TaNb3Mo (P-1), substitutional bismuth on the tantalum site, substitution level 1/6 by r2SCAN meta-GGA -> near-Fermi-level density of states (DOS, window half-width ≈ 0.4 eV) 0.962 states/eV per atom